Simulation summary

| compound | symmetry | case | theory | average distance between the defect Be atom and 3 neighboring O atoms [Å] |
|---|---|---|---|---|
| beta-Ga2O3 | C2/m | Be on Ga's site next to a vacancy of O, charge +1, at a 4-fold site of Ga and a 3-fold site of O, Cs symmetry | PBEsol at r2SCAN's lattice | 1.573 |